Computed values

r2SCAN meta-GGA run on HfFe2P2 (P-3m1, no. 164) finished: Drude plasma energy ħΩ_p = 2.73 eV, root mean square (RMS) electron velocity on the Fermi surface = 2.71 ×10⁵ m/s, ρ·λ = 19.0 ×10⁻¹⁶ Ω m², min. plasma freq. = 2.72 eV, ω_p,max = 2.74 eV, ρ × λ (best axis) = 18.9 ×10⁻¹⁶ Ω m²
r2SCAN meta-GGA run on SrLaAuSi3 (Fmmm, no. 69) finished: Drude plasma energy ħΩ_p = 2.94 eV, root mean square (RMS) electron velocity on the Fermi surface = 4.28 ×10⁵ m/s, ρ·λ = 25.6 ×10⁻¹⁶ Ω m², min. plasma freq. = 2.44 eV, ω_p,max = 3.18 eV, ρ × λ (best axis) = 21.5 ×10⁻¹⁶ Ω m²
r2SCAN meta-GGA run on Sc4MgZnGa2 (R-3m, no. 166) finished: Drude plasma energy ħΩ_p = 2.65 eV, root mean square (RMS) electron velocity on the Fermi surface = 2.84 ×10⁵ m/s, ρ·λ = 22.5 ×10⁻¹⁶ Ω m², min. plasma freq. = 2.55 eV, ω_p,max = 2.83 eV, ρ × λ (best axis) = 20.9 ×10⁻¹⁶ Ω m²
r2SCAN meta-GGA run on Pd3ZnB (Cmmm, no. 65) finished: Drude plasma energy ħΩ_p = 4.57 eV, root mean square (RMS) electron velocity on the Fermi surface = 6.01 ×10⁵ m/s, ρ·λ = 16.1 ×10⁻¹⁶ Ω m², min. plasma freq. = 4.16 eV, ω_p,max = 4.95 eV, ρ × λ (best axis) = 12.6 ×10⁻¹⁶ Ω m²
r2SCAN meta-GGA run on Ca2Pt2Sn3 (C2/m, no. 12) finished: Drude plasma energy ħΩ_p = 4.47 eV, root mean square (RMS) electron velocity on the Fermi surface = 6.61 ×10⁵ m/s, ρ·λ = 17.2 ×10⁻¹⁶ Ω m², min. plasma freq. = 4.04 eV, ω_p,max = 4.88 eV, ρ × λ (best axis) = 14.5 ×10⁻¹⁶ Ω m²
r2SCAN meta-GGA run on PdHf3S6 (R-3, no. 148) finished: Drude plasma energy ħΩ_p = 0.75 eV, root mean square (RMS) electron velocity on the Fermi surface = 2.39 ×10⁵ m/s, ρ·λ = 221 ×10⁻¹⁶ Ω m², min. plasma freq. = 0.70 eV, ω_p,max = 0.85 eV, ρ × λ (best axis) = 177 ×10⁻¹⁶ Ω m²
r2SCAN meta-GGA run on ErAgSi (P-62m) finished: Drude plasma energy ħΩ_p = 1.45 eV, root mean square (RMS) electron velocity on the Fermi surface = 3.53 ×10⁵ m/s, ρ·λ = 89.0 ×10⁻¹⁶ Ω m², min. plasma freq. = 1.15 eV, ω_p,max = 1.92 eV, ρ × λ (best axis) = 59.3 ×10⁻¹⁶ Ω m²
r2SCAN meta-GGA run on Sr3Ga2Si4 (C2/m, no. 12) finished: Drude plasma energy ħΩ_p = 1.35 eV, root mean square (RMS) electron velocity on the Fermi surface = 3.88 ×10⁵ m/s, ρ·λ = 115 ×10⁻¹⁶ Ω m², min. plasma freq. = 0.92 eV, ω_p,max = 1.55 eV, ρ × λ (best axis) = 87.3 ×10⁻¹⁶ Ω m²
r2SCAN meta-GGA run on La2Rh3Ge (R-3m, no. 166) finished: Drude plasma energy ħΩ_p = 4.43 eV, root mean square (RMS) electron velocity on the Fermi surface = 5.55 ×10⁵ m/s, ρ·λ = 14.3 ×10⁻¹⁶ Ω m², min. plasma freq. = 3.97 eV, ω_p,max = 5.24 eV, ρ × λ (best axis) = 10.9 ×10⁻¹⁶ Ω m²
r2SCAN meta-GGA run on ScNiSn (Pnma) finished: Drude plasma energy ħΩ_p = 3.57 eV, root mean square (RMS) electron velocity on the Fermi surface = 4.49 ×10⁵ m/s, ρ·λ = 18.1 ×10⁻¹⁶ Ω m², min. plasma freq. = 3.04 eV, ω_p,max = 4.15 eV, ρ × λ (best axis) = 13.2 ×10⁻¹⁶ Ω m²
r2SCAN meta-GGA run on Cr2NiB2 (P4/mbm, no. 127) finished: Drude plasma energy ħΩ_p = 2.55 eV, root mean square (RMS) electron velocity on the Fermi surface = 1.80 ×10⁵ m/s, ρ·λ = 14.5 ×10⁻¹⁶ Ω m², min. plasma freq. = 2.33 eV, ω_p,max = 2.93 eV, ρ × λ (best axis) = 10.4 ×10⁻¹⁶ Ω m²
r2SCAN meta-GGA run on Rh14IrCu (Amm2, no. 38) finished: Drude plasma energy ħΩ_p = 4.94 eV, root mean square (RMS) electron velocity on the Fermi surface = 3.01 ×10⁵ m/s, ρ·λ = 6.82 ×10⁻¹⁶ Ω m², min. plasma freq. = 4.10 eV, ω_p,max = 5.33 eV, ρ × λ (best axis) = 6.00 ×10⁻¹⁶ Ω m²